Computed values

Within rev-vdW-DF2 with spin-orbit coupling, a heterobilayer with MoS<sub>2</sub> on top of polar CuBiP<sub>2</sub>S<sub>6</sub> (2×2 on 1×1 unit cells, polar layer strained to match, value with its dipole toward MoS<sub>2</sub> minus value with it pointing away) (remark: not checked against measurements) is found to have a Δ[⟨φ⟩(MoS<sub>2</sub> atoms) − ⟨φ⟩(polar-layer atoms)] of 0.259 V.